First-principles data

Compound, System, Method, Result
molybdenum diselenide (MoSe2), "two-dimensional (2D) nanosheet, under an in-plane biaxial strain of +1%", DFT (LDA), lowest optical-branch frequency at the BZ center (negative for an imaginary mode) 169.1 1/cm
Hf3S6Se2Sn, "two-dimensional (2D) nanosheet, under an in-plane biaxial strain of +0.75%", DFT (PBEsol), WF 6.24 eV